{"formula": "tetragonal (P4mm) BaTiO₃(001) sandwiched between short-circuited Rh(001) electrodes", "case": "17 cation planes thick, ending in BaO, fcc Rh strained to fit the film, abrupt single-domain model, planes counted from the interface that the polarization points away from", "xc": "r2SCAN+rVV10", "remark": "not checked against measurements", "average Bader charge of the cations in cation plane 1 [e]": 1.47, "average Bader charge of the cations in cation plane 2 [e]": 2.26, "average Bader charge of the cations in cation plane 3 [e]": 1.56, "average Bader charge of the cations in cation plane 4 [e]": 2.28, "average Bader charge of the cations in cation plane 5 [e]": 1.56, "average Bader charge of the cations in cation plane 6 [e]": 2.28}
{"formula": "amorphous mixed oxide of indium, gallium and zinc in the atomic proportions 2:2:1", "case": "H atom (neighbours In at 1.89 Å (which has 5 O), In at 1.92 Å (5 O); nearest O at 2.62 and 2.69 Å) at interstitial H (charge -1; as H on metal; nearest metals In at 1.9 Å, In at 1.9 Å, Zn at 3.0 Å, Ga at 3.3 Å and In at 3.4 Å)", "xc": "HSE06 on r2SCAN geometries", "remark": "such values missed their lab check, which had only other elements; a learned potential made the glass; usually not the lowest form at this charge", "²H NMR quadrupolar coupling parameter C_Q [MHz]": 0.061, "electric field gradient asymmetry parameter": 0.20}
{"formula": "HCN* → CH* + N* on the Si-terminated C54-TiSi₂(111) surface", "xc": "harmonic transition-state theory on rev-vdW-DF2", "remark": "this method missed its lab check on barriers", "log₁₀ of the forward rate constant k_f (s⁻¹) at 200 °C": 2.8, "log₁₀ of the forward rate constant k_f (s⁻¹) at 300 °C": 4.7, "log₁₀ of the forward rate constant k_f (s⁻¹) at 400 °C": 6.0, "300 °C reverse rate constant per site at unit coverages, log10(k/s⁻¹)": -3.2, "log10 of the fraction of gas-phase collisions with the surface that lead to reaction at 300 °C": 0.0}
{"formula": "amorphous WO₃ with 4.1 × 10¹⁴ OH/cm² (model of W native oxide)", "case": "reaction O-H* + hexyne → O-(hexyne·H)* (hexyne = 3-hexyne), 1.46 nm² slab cell, gas phase at 10 Pa", "xc": "transition-state theory on optB88-vdW//r2SCAN+rVV10", "remark": "r2SCAN+rVV10 missed its lab check on sticking probabilities; one patch of a glass that a learned potential made", "Arrhenius activation energy of the surface reaction starting from the adsorbed state at 250 °C [eV]": 0.90, "log10 of the forward rate constant from the adsorbed state (s⁻¹) at 250 °C": 3.5, "base-10 logarithm of the reverse rate coefficient in s⁻¹ at 250 °C": -2.2, "log10 of the forward turnover frequency in s⁻¹ at 250 °C, neglecting the reverse reaction": -0.1}
{"formula": "gaseous WOF2⁻", "case": "doublet, anion of: difluorooxotungsten", "xc": "ωB97X-D3(BJ)", "ZPVE [eV]": 0.166}
{"formula": "Rh", "sg": "Fm-3m", "case": "randomly placed P atoms on Rh sites, 12.0 per 100 lattice sites", "xc": "DFT-PBEsol", "remark": "many defects may have changed form on relaxing", "calculated density [g/cm3]": 11.7, "volume change relative to the perfect crystal with the same number of lattice sites (uncertainty at least 0.5 percentage points) [%]": -0.1}
{"formula": "gas-phase reaction MoHBr3 → MoBr2 + HBr", "xc": "transition-state theory on r2SCAN-D4//ωB97M-V", "remark": "not checked against measurements; the products need a change of spin", "log10[k∞(200 °C)/s⁻¹]": -15.7, "log10[k∞(300 °C)/s⁻¹]": -10.4, "log10[k∞(400 °C)/s⁻¹]": -6.7}
{"formula": "amorphous Ga-Zn oxide (Ga:Zn = 2:1)", "case": "Ga atom (bonded to 4 O at 1.84 to 1.87 Å), defect-free, quenched sample 1", "xc": "LAK on r2SCAN geometries", "remark": "such values missed their lab check; a learned potential made the glass", "C_Q(⁷¹Ga) [MHz]": 19.5}
{"formula": "hexagonal YNiP", "sg": "P6₃/mmc", "case": "cell and coordinates from the r²SCAN meta-GGA", "xc": "r2SCAN + Boltzmann transport with a constant relaxation time", "remark": "this method missed its lab check on Hall coefficients for a constant mean free path", "ordinary Hall coefficient R_0 at 295 K in a weak field parallel to a (negative for electron-like carriers) [×10⁻¹⁰ m³/C]": -1.36, "ordinary Hall resistivity per unit field ρ_H/B at 295 K for weak B along c (negative for electron-like conduction) [×10⁻¹⁰ m³/C]": 8.56, "ordinary R_H at 295 K (low-field limit, directional average, negative if electron-like) [×10⁻¹⁰ m³/C]": 1.94}
{"formula": "gas-phase dissociation Al(MeCp) → Al + MeCp", "xc": "r2SCAN-D4//ωB97X-D3(BJ)", "remark": "not checked against measurements", "bond dissociation energy at 0 K [eV]": 3.80}
{"formula": "TiF adsorbed on N/Ti-terminated TiN(100)", "xc": "rev-vdW-DF2", "total net Bader charge summed over the adsorbate atoms [e]": 0.59, "adsorbate-induced work function change, one adsorbate per 1.07 nm² [eV]": 0.93, "harmonic ν_max of the adsorbate [cm-1]": 655}
{"formula": "gas-phase dissociative electron attachment e⁻ + TeEtF → TeEt + F⁻", "xc": "ωB97M-V//ωB97X-D3(BJ)", "remark": "not checked against measurements", "reaction threshold energy from thermochemistry at 0 K [eV]": 0.22}
{"formula": "bare Ru(0001)", "case": "surface Ru atom (bonded to 9 Ru, and to W of the adsorbate; 0.2 Å above the adsorbate-free surface's top heavy atom) beside the adsorbed product of the step WF5* → WF4* + F* (earlier: WF6 dissociates at its bond to F), coverage 0.99 per nm²", "xc": "r2SCAN on r2SCAN+rVV10 geometries", "remark": "the product may have lower forms", "atoms-in-molecules (AIM) charge on Ru in the ground state [e]": -0.29, "atoms-in-molecules (AIM) charge on Ru with the core vacancy present and its charge counted [e]": -0.57}
{"formula": "O vacancy close to the Si(001)/Si₄O₅N₂ interface", "case": "0.3 Å into the amorphous Si4O5N2 from interface 1, total charge 0, reaction: Si-Si + H2 → Si-H + H-Si", "xc": "DFT-HSE06", "remark": "one path at one site in one model; not checked against measurements", "energy of the initial state with respect to the neutral site plus free H₂ [eV]": 0.58, "E_TS relative to neutral site + H₂(g) [eV]": 2.02, "final-state energy relative to the isolated neutral site and gas-phase H₂ [eV]": -0.27}
{"formula": "H substituting for O in a TiN(001)/monoclinic HfO₂(010)/TiN(001) stack carrying 3.7 extra O atoms per nm²", "case": "interface #1, 2.0 Å from the electrode's outermost atomic layer, first shell of 2 Hf and 1 Ti, 9.4×10¹³/cm²", "xc": "DFT-PBEsol", "remark": "one site in one model", "electron transfer to the electrode from the defect (QTAIM/Bader), number of electrons": 0.52, "QTAIM atomic charge of H [e]": -0.61}
{"formula": "gaseous BMe2(O2CH)", "xc": "PBE0-D3(BJ)", "magnitude of the dipole moment [D]": 1.60, "energy of the highest-lying occupied molecular orbital [eV]": -8.72, "calculated E_LUMO − E_HOMO [eV]": 7.79, "ZPE correction to the electronic energy [kJ/mol]": 269.6, "S°(298 K) [J/(mol K)]": 330, "harmonic wavenumber of the most intense infrared absorption [cm-1]": 1654}